Crystal, System, Theory, Remark, Result
gaseous iBu⁺, "singlet, rearranged, cation of: isobutyl radical", ωB97X-D3(BJ), -, shortest C-C distance 1.464 Å; shortest C-H distance 1.098 Å
Σ83 (119)[1-10] symmetric tilt grain boundary in diamond-cubic C, -, r2SCAN meta-GGA, a lower structure may exist, shortest C-C distance 1.44 Å
the Σ9 (221)[1-10] symmetric tilt grain boundary in rock-salt TaC, -, r2SCAN meta-GGA, -, shortest C-C distance 1.44 Å; shortest C-Ta distance 2.08 Å; shortest Ta-Ta distance 2.58 Å
gaseous nBu⁺, "singlet, rearranged, cation of: butyl radical", ωB97X-D3(BJ), -, shortest C-C distance 1.422 Å; shortest C-H distance 1.098 Å
the (11-24) twin boundary in WC-type WC, -, r2SCAN meta-GGA, a lower structure may exist, shortest C-C distance 1.46 Å; shortest C-W distance 2.11 Å; shortest W-W distance 2.64 Å
monoclinic Nb6C5, -, rev-vdW-DF2, -, shortest C-C distance 3.121 Å; shortest C-Nb distance 2.119 Å; shortest Nb-Nb distance 3.072 Å
gaseous CH2tBu⁺, "singlet, rearranged, cation of: neopentyl radical", ωB97X-D3(BJ), -, shortest C-C distance 1.463 Å; shortest C-H distance 1.099 Å